Compound, Space group, Case, Method, Remark, Result
theta-aluminum(III) oxide, C2/m, "substitutional Si on the Al site, on the Al site with 4 O neighbours at a mean 1.77 Å, net spin 0 μB at charge +1 and 1 μB at charge 0", HISS + one-dimensional multiphonon theory with HSE06 coupling, "one charge is never the lowest (negative U); from an extrapolated curve; other routes probably dominate; such values missed their lab check badly, and real capture can be far faster", "direct multiphonon electron capture cross-section at 300 K, charge state +1 2.2e-17 cm²"
*CH3OH → *CH2OH + *H on Rh(111) predosed with oxygen to 11.9 atoms nm⁻², -, 1.01 nm² cell, RPBE//rev-vdW-DF2, "the barrier may be too high, as the path starts above the reactants' lowest state; any barrier to entering the layer is left out", energy of the activated complex relative to the reactant in the gas phase 1.11 eV